First-principles data

Crystal; Symmetry; System; Method; Result
tetragonal MnCoAl2; #123; lattice fixed to that of MnCoZn2; HSE06; "density of states within about 0.2 eV of the Fermi energy 0.337 states/eV per atom; spin polarization near the Fermi level -37.95 %; maximum spin magnetic moment on a single atom 3.868 Bohr magnetons"
AgScInAl; Pmmm; +1.5% uniaxial strain along [010], other dimensions held; LDA; "density of states within about 0.2 eV of the Fermi energy 0.559 states/eV per atom; mean carrier speed at the Fermi energy 5.885 10⁵ m/s"
orthorhombic Nd2Ru2Al; #71; at a pressure of 5 GPa; r²SCAN; net magnetic moment μ 1.26 Bohr magnetons per atom
tetragonal LiSr2CuO4; #123; lattice fixed to that of LiSr2AgO4; HSE06; computed lowest direct bandgap 2.216 eV